First-principles data

Compound & Space group & Case & Method & Remark & Surface energy per unit area [J m-2] \\
\hline
Se9S (11-22) & P3_121 & - & r2SCAN+rVV10 & - & 0.2 \\
PbBiFeHfO6 (01-12) & R3 & - & r2SCAN+U & - & 0.9 \\
AgMg2AlTe4 & I-42m & (110) surface & DFT (r2SCAN) & - & 0.4 \\
AcGaN2 & P212121 & (110) surface & DFT (r2SCAN) & - & 1.0 \\
MoTc4Si3 (211) & I4/mcm & - & DFT (r2SCAN) & - & 2.3 \\
Tl3AsS3 (100) & P2_13 & - & r2SCAN+rVV10 & - & 0.3 \\
AgGaSi2P4 (100) & I-4 & - & r2SCAN+rVV10 & - & 1.2 \\
SrHfSe3 (11-20) & P6_3/mmc & - & r2SCAN+rVV10 & perhaps lowered by a distortion & 0.3 \\
Ta2OsAl3 (21-30) & P6_3/mmc & - & DFT (PBEsol) & - & 2.3 \\
AlSe (0001) & R3m & - & r2SCAN+rVV10 & - & 0.1 \\
rocksalt CdTe (311) & - & - & r2SCAN+rVV10 & - & 0.6 \\
CdZnSi2As4 (103) & I-4 & - & DFT (r2SCAN) & may be polar & 0.8 \\